Simulation summary

monoclinic Ga2AlMn3Sc6C3 in C2/m
functional: WC
remark: doubtful: it includes the strain energy of another functional's geometry
energy of mixing from Sc2MnGaC and Sc2MnAlC in the P4/mmm structure: -0.946 meV/atom